First-principles data

- monoclinic Cu5 S1 Si2 (C2/m, No. 12): r2SCAN meta-GGA density 6.15 g/cm³, energy above competing phases 68 meV/atom, cohesive energy 4.11 eV/atom, states at Fermi level 0.23 per eV per atom
- rhombohedral B2 S2 Te1 (R-3m, No. 166): r2SCAN+rVV10 density 3.96 g/cm³, energy above competing phases 118 meV/atom, cohesive energy 4.52 eV/atom, states at Fermi level 0.22 per eV per atom
- orthorhombic perovskite sodium trifluoromanganate: r2SCAN+U density 3.55 g/cm³, energy above competing phases -8 meV/atom; vs lab value: density 3.48 g/cm³
- triclinic In2 O3 Si1 (P-1, No. 2): r2SCAN meta-GGA density 5.16 g/cm³, energy above competing phases 50 meV/atom, cohesive energy 4.99 eV/atom, states at Fermi level 0.10 per eV per atom
- NbV6W2 (P-3m1): r2SCAN meta-GGA density 9.74 g/cm³, energy above competing phases 61 meV/atom, cohesive energy 5.61 eV/atom, states at Fermi level 0.89 per eV per atom
- beta1-trinickel silicide: r2SCAN meta-GGA density 8.15 g/cm³, energy above competing phases -19 meV/atom, cohesive energy 5.09 eV/atom, states at Fermi level 0.51 per eV per atom; vs lab value: density 7.857 g/cm³ (X-ray)
- monoclinic O5 W1 Zr1 (C2/m, No. 12): r2SCAN+rVV10 density 5.92 g/cm³, energy above competing phases 83 meV/atom, cohesive energy 6.97 eV/atom
- Zn3InGaN4 (Cmc21): r2SCAN meta-GGA density 6.49 g/cm³, energy above competing phases 37 meV/atom, cohesive energy 3.35 eV/atom, states at Fermi level 0.00 per eV per atom
- RuRhInSb4 (Pm): r2SCAN+rVV10 density 8.48 g/cm³, energy above competing phases 112 meV/atom, cohesive energy 4.02 eV/atom, states at Fermi level 0.38 per eV per atom
- monoclinic molybdenum(V) fluoride (C2/m, No. 12): r2SCAN+U+rVV10 density 3.96 g/cm³, energy above competing phases -5 meV/atom; vs lab value: density 3.44 g/cm³ (monoclinic)
- CuPd2F6 (P21/c): r2SCAN+rVV10 density 5.63 g/cm³, energy above competing phases 31 meV/atom, cohesive energy 3.58 eV/atom
- orthorhombic O6 Os2 Sr1 (Pmma, No. 51): r2SCAN meta-GGA density 8.16 g/cm³, cohesive energy 5.51 eV/atom
- Sc4B3Bi (P321): r2SCAN meta-GGA density 4.63 g/cm³, energy above competing phases 152 meV/atom, cohesive energy 5.22 eV/atom, states at Fermi level 0.52 per eV per atom
- Ba3O2(O2) (Cmcm): r2SCAN meta-GGA density 5.91 g/cm³, energy above competing phases 61 meV/atom, cohesive energy 4.91 eV/atom
- monoclinic ordered Sn0.375Ge0.625 (P21/m, No. 11): r2SCAN meta-GGA density 5.47 g/cm³, energy above competing phases 39 meV/atom, cohesive energy 3.61 eV/atom, states at Fermi level 0.01 per eV per atom
- ZrGaSi2 (I4/mmm): r2SCAN meta-GGA density 5.58 g/cm³, energy above competing phases 257 meV/atom, cohesive energy 4.71 eV/atom, states at Fermi level 0.50 per eV per atom